Task: estimate the r²SCAN+U result for MgMnP2O6 (space group P312).
Answer: heat of formation -2.48 eV atom⁻¹

Q: What does the RPA on formation and cohesion (on PBE's orbitals) give for H2 Li2 Pt1 (space group I4/mmm)?
A: The formation energy from exact exchange plus RPA correlation (EXX+RPA) is -0.48 eV atom⁻¹.

Q: What does HSE06 give for Li2LuYO4 (space group P21)?
A: The computed smallest valence-to-conduction band separation at the same k-point is 5.71 eV, the ρ is 5.64 g/cc and the formation energy with respect to competing phases is 12 meV per atom.

Task: estimate the r²SCAN+rVV10 result for Cs2SrMgBi2 (space group Pmc21).
Answer: volume 39.0 Å^3/atom

Task: estimate the r2SCAN result for Cr2 P3 V1 (space group P6_3/mmc).
Answer: ρ 4.81 g/cc, formation energy with respect to competing phases 2 meV per atom, crystal binding energy relative to isolated atoms 4.32 eV atom⁻¹ and DOS at the Fermi level 0.20 per eV per atom

Task: estimate the a learned potential, quasi-harmonic to first order, on a structure that the potential relaxed and DFT didn't result for B2 Ca1 Co2 (space group I4/mmm).
Answer: average linear thermal expansion coefficient at 300 K (machine-learning potential) 8.8 ppm/°C, mean linear thermal expansion coefficient from 300 to 1000 K predicted by a machine-learning potential 10.0 ppm/°C, thermodynamic Grüneisen parameter at 300 K computed with a machine-learned interatomic potential 1.01, MLIP-predicted isochoric thermal pressure coefficient at 300 K 2.59 MPa/K, α_a(300 K) from a machine-learned interatomic potential 6.4 ppm/°C and α_b (300 K, MLIP) 6.4 ppm/°C

Q: What does r2SCAN give for Ag1 Co1 F5 (space group C2/c)?
A: The computed smallest valence-to-conduction band separation at the same k-point is 0.75 eV.

Q: What does G₀W₀@r²SCAN give for CaSO4 (space group Cmce)?
A: The computed smallest vertical QP gap minus fundamental QP gap (G₀W₀ without e–h interaction) is 0.30 eV.

Q: What does r²SCAN+U give for LiDy4CoO8 (space group C2/m)?
A: The heat of formation is -3.25 eV atom⁻¹.

Task: estimate the r²SCAN+U result for Cr1 F6 Mg1 Rb2 (space group Cmc2_1) (remark: the magnetic order is undecided).
Answer: net magnetization 0.40 μB/atom

Task: estimate the r2SCAN result for Ge1 Ir1 Na2 O6 (space group P2_1/c).
Answer: volume 10.2 Å^3/atom

Task: estimate the r2SCAN result for Fe1 Mn1 Sb1 (space group P6_3mc).
Answer: net magnetization 0.00 μB/atom

Q: What does r2SCAN give for Chevrel-phase TlMo6Se8?
A: The heat of formation is -0.60 eV atom⁻¹.

Q: What does r2SCAN give for Li3MgTaO5 (space group P-1)?
A: The volume is 9.2 Å^3/atom.

Task: estimate the r²SCAN+rVV10 result for Tl2Pb(SeO4)2 (space group R-3m).
Answer: heat of formation -1.02 eV atom⁻¹

Q: What does r²SCAN+rVV10 give for Cs2CaH4 (space group I4/mmm)?
A: The heat of formation is -0.48 eV atom⁻¹.

Task: estimate the r2SCAN result for Li3 Mg1 O5 Os1 (space group C2/c).
Answer: net magnetization 0.30 μB/atom

Q: What does r²SCAN+U give for Ag3 F5 K1 Na1 (space group I4mm)?
A: The heat of formation is -1.84 eV atom⁻¹.

Q: What does HSE06 give for Cr1 Li1 Se1 (space group P4/nmm)?
A: The computed smallest valence-to-conduction band separation at the same k-point is 0.89 eV.

Task: estimate the r²SCAN+U result for Co2 F15 Sc3 (space group Pm).
Answer: computed smallest valence-to-conduction band separation at the same k-point 2.29 eV

Q: What does r2SCAN give for B4 Re1 Ru1 (space group P-6m2)?
A: The ρ is 10.22 g/cc, the crystal binding energy relative to isolated atoms is 6.83 eV atom⁻¹ and the DOS at the Fermi level is 0.18 per eV per atom.

Task: estimate the r2SCAN result for PtCd4 (space group Im-3m).
Answer: net magnetization 0.00 μB/atom

Q: What does r²SCAN+rVV10 give for LiCo(CN2)2 (space group C2/c)?
A: The ρ is 3.28 g/cc, the formation energy with respect to competing phases is 81 meV per atom and the crystal binding energy relative to isolated atoms is 5.33 eV atom⁻¹.

Q: What does r2SCAN give for Ag2 Sc1 (space group I4/mmm)?
A: The bulk modulus K is 99 GPa.